Calculated properties

HSE predicts that Pb2ZnWO6 in I4/m (at 3 GPa) has a V/N of 12.6 Å3/atom.
GGA-PBEsol predicts that L12 YPt$_3$ in Pm$\bar{3}$m, No. 221 has an average DOS within approximately ±0.2 eV of the Fermi level of 0.719 states/eV per atom and a mean Fermi speed of 4.041 10⁵ m/s.
GGA-PBEsol gives ZrMnPt$_2$ in Pmmm, No. 47 (biaxial ε$_∥$ = +0.5%, (001) plane) (remark: not the ground state) a net magnetization of 0.00 μB per atom.
r²SCAN gives LuNi$_3$Si$_2$ in P6/mmm, No. 191 ((0001) biaxial strain, ε$_∥$ = +1.5%, ε$_⊥$ = 0) a mean NN distance of 2.438 Å, a shortest center-to-vertex distance in the Lu coordination polyhedron of 2.976 Å and a maximum first-shell bond length around lutetium of 3.140 Å.
GGA-PBEsol predicts that FeAl$_5$ in P$\bar{6}$2m, No. 189 (antiferromagnetic order between adjacent (10$\bar{1}$0) planes) has an average DOS within approximately ±0.4 eV of the Fermi level of 0.497 states/eV per atom, a highest spin moment of any atom of 0.000 μ_B and an energy relative to the ferromagnetically initialized state of -0.12 meV per Fe atom.
MACE-MPA-0 (machine-learned potential) gives Ta$_3$NbW$_2$Ag$_2$ in Pmm2, No. 25 (remark: doubtful: it relaxed to a cell whose proportions differ from the given one's by over 8%; without LO-TO splitting) a maximum zone-center phonon frequency (no LO-TO splitting) of 180 1/cm.
rVV10 predicts that C$_8$H$_{14}$O$_6$Se$_2$ in P$\bar{1}$, No. 2 has a ΔH$_f$ of -0.46 eV atom⁻¹.
Measurements on Sc2Ge2O7 (C2/m) at ambient pressure find a refractive index of 1.847. r2SCAN50 gives thortveitite-type scandium digermanate (9 GPa) an absorption edge at α = 10 μm⁻¹ of 10.33 eV, a R(589 nm) of 6.230 %, a RI at 589 nm of 1.665, an absorption index k at 589 nm of 0.000, a RI at 193 nm of 1.773 and an absorption index k at 193 nm of 0.000.
GGA-PBEsol gives KOsAlH6 in P312 a lowest zone-center optical phonon frequency (negative if imaginary) of 67.92 1/cm.
MACE-MPA-0 (machine-learned potential) predicts that BeCdSi$_2$As$_4$ in I$\bar{4}$, No. 82 has a Hill shear modulus of 30.17 GPa, an E$_{VRH}$ of 79.20 GPa, a single-crystal elastic constant C11 of 102.0 GPa, a single-crystal elastic constant C12 of 56.35 GPa, a single-crystal elastic constant C13 of 55.75 GPa and a single-crystal elastic constant C33 of 95.11 GPa.
TM predicts that ordered In$_{0.75}$Ga$_{0.25}$Sb in I2$_1$2$_1$2$_1$, No. 24 (remark: doubtful: it includes the strain energy of another functional's geometry) has a relative energy vs. P$\bar{4}$m2 ordering of -5.311 meV per atom.
HSE06+D3(BJ) predicts that C$_{12}$H$_4$Cl$_4$S$_4$ in P2$_1$/c, No. 14 (4 GPa) has a calculated band gap E$_g$ of 3.14 eV.